According to r2SCAN on HSE06 geometries, a Si–vacancy defect pair (Si$_\text{As}$–V$_\text{Ga}$) in gallium arsenide (charge -1, spin 1/2, about Cs symmetry, nucleus: As with 3 Ga at 2.42 to 2.46 Å, 3.74 Å from the atom with the most spin, mean of 2 alike) (remark: this charge is never the stable one) has a ⁷⁵As NQCC of -44.7 MHz and a site spin magnetisation (Voronoi-cell integration) of 0.034 electrons.